Calculated properties

Task: estimate the r2SCAN result for the point defect Ni_Co in HfCo4Ag (space group F-43m) (1 out of 16).
Answer: density of states within about 0.4 eV of the Fermi level 0.875 states/eV per atom, spin polarisation near the Fermi level -53.59 %, net spin moment of the cell 21.99 μB and largest spin moment on one atom 1.746 μB

Q: What does r2SCAN+D3(BJ)-ATM give for LaScC (space group Pmmn)?
A: The density of states within about 0.4 eV of the Fermi level is 0.808 states/eV per atom.

Q: What does HISS give for Nb4ZnAlC2 (space group P-6m2)?
A: The density of states within about 0.4 eV of the Fermi level is 0.347 states/eV per atom.

Q: What does r2SCAN give for Mn2PtGe (space group P4/mmm)?
A: The density of states within about 0.4 eV of the Fermi level is 0.525 states/eV per atom, the spin polarisation near the Fermi level is 0.12 % and the largest spin moment on one atom is 4.005 μB.

Task: estimate the PBEsol result for TaRu2 (space group Fd-3m).
Answer: density of states within about 0.4 eV of the Fermi level 1.141 states/eV per atom

Q: What does PBEsol give for a neutral O vacancy (site 1 of 2) in Ba3Fe2O5Te (space group P4/mmm) (33-atom cell) (remark: not the ground state)?
A: The density of states within about 0.4 eV of the Fermi level is 0.432 states/eV per atom, the spin polarisation near the Fermi level is -48.39 %, the net spin moment of the cell is 22.95 μB and the largest spin moment on one atom is 3.307 μB.

Q: What does PBEsol+SOC give for TaTi2O6 (space group P42/mnm)?
A: The density of states within about 0.4 eV of the Fermi level is 0.468 states/eV per atom, the largest spin moment on one atom is 0.386 μB and the largest orbital moment on one atom, in size is 0.023 μB.

Task: estimate the PBEsol result for Ba2Pt2Al3 (space group C2/m).
Answer: density of states within about 0.4 eV of the Fermi level 0.561 states/eV per atom, shear modulus (Hill average) 31.54 GPa, Young's modulus (Hill average) 82.08 GPa, highest zone-centre vibration of the computed cell 322.7 cm⁻¹, Poisson's ratio (Hill average) 0.301 and longitudinal speed of sound in a polycrystal 3.823 km/s

Task: estimate the r2SCAN+SOC result for the point defect Zn_Al in Sc2AlN (space group P63/mmc) (1 out of 8).
Answer: density of states within about 0.4 eV of the Fermi level 0.530 states/eV per atom

Task: estimate the rVV10 result for A15 Nb3Pb (space group Pm-3n).
Answer: density of states within about 0.4 eV of the Fermi level 1.216 states/eV per atom

Q: What does HSE06 give for Cl substituting for Te (site 2 of 3) in a sheet of Ta2Te3 (1 in 18)?
A: The density of states within about 0.4 eV of the Fermi level is 0.247 states/eV per atom.

Q: What does HSE06 give for the point defect Si_i⁰ in La2Ru5Si4 (space group Fmmm) (supercell size: 33 atoms) (remark: doubtful: the average over energy may be far from the value at the Fermi level itself, and can even change the other way)?
A: The density of states within about 0.4 eV of the Fermi level is 0.219 states/eV per atom.

Q: What does r2SCAN give for a neutral Ar interstitial in ZrRh5Si (space group P4/mmm) (28-atom cell)?
A: The density of states within about 0.4 eV of the Fermi level is 0.698 states/eV per atom.

Q: What does HSE06 give for the point defect Pd_Pt (4-fold site) in Ca2Pt3AlSi4 (space group C222) (1 out of 9)?
A: The density of states within about 0.4 eV of the Fermi level is 0.283 states/eV per atom.

Task: estimate the rev-vdW-DF2 result for Ti6PtNiSi8 (space group Pm).
Answer: density of states within about 0.4 eV of the Fermi level 0.592 states/eV per atom

Q: What does HSE12s give for Ti3RhCo2Ir6 (space group P2/m)?
A: The density of states within about 0.4 eV of the Fermi level is 0.507 states/eV per atom.